Simulation summary

- Hf3Ru2Pd(101) slab (P4/mmm, no. 123), 12.1-Å-thick slab: HISS work function φ 3.62 eV
- AgInTiS3(010) slab (Cmcm, no. 63), 22.7-Å-thick slab: HISS (remark: doubtful: it includes the strain energy of another functional's geometry) E_surf 0.38 J m-2